[DFT-r2SCAN] Ti2V3Pd (space group R-3m), on the lattice of Ti2V3Ni: electronic density of states near the Fermi level (within about 0.2 eV) = 0.805 states/eV per atom
[DFT-PBEsol] AuCu2AsTe4 (space group I-42m): electronic density of states near the Fermi level (within about 0.2 eV) = 0.355 states/eV per atom, G_Hill = 18.10 GPa, VRH Young's modulus = 49.34 GPa, elastic modulus C11 = 76.54 GPa, elastic modulus C12 = 55.05 GPa, elastic modulus C13 = 51.19 GPa